Compound	Space group	Theory	Result
TlNiIrCl6	P312	HSE06	sizes of the largest moments within atomic spheres (Ni) 1.69 μB
CuZnGe2O6	C2/c	HSE06	sizes of the largest moments within atomic spheres (Cu) 0.78 μB